compound & symmetry & functional & result \\
\hline
RbScI4O12 & C2 & r²SCAN & electron band mass 1.30 mₑ \\
Bi$_2$AsS & R$\bar{3}$m & r²SCAN & cell parameter a 4.047 Å; unit-cell parameter c 22.18 Å; ρ 8.310 g/cm3; mean nearest-neighbor separation 2.972 Å \\